First-principles data

Q: What does r²SCAN give for Au4VHf (P4/mmm, No. 123)?
A: The net magnetic moment μ is 0.00 μB/atom.

Task: estimate the r²SCAN result for Sc2RhPuO8 (Cmmm).
Answer: net magnetic moment μ 0.00 μB/atom